LiMn2S4 (P2/m) by r2SCAN => magnetization M 0.0 μ_B/atom